First-principles data

PBEsol (partly with r2SCAN force constants) + T-matrix and Boltzmann transport gives Mn_In in indium arsenide (charge -1, 5 unpaired electrons, no free-carrier scattering, 1e20 defects/cm³) (remark: the same calculation in r2SCAN missed its lab check on dopants that give free carriers; leaves out scattering by the defect's spin or reorientation; the change in the bonds probably reaches beyond the atoms calculated; the host's gap nearly or wholly closes in this functional) an average defect scattering rate of 0.5 THz phonons from mass contrast alone of 0.020 ns⁻¹, an average defect scattering rate of 1 THz phonons from mass contrast alone of 0.53 ns⁻¹, an average defect scattering rate of 1.5 THz phonons from mass contrast alone of 9.8 ns⁻¹ and an average defect scattering rate of 2 THz phonons from mass contrast alone of 21 ns⁻¹.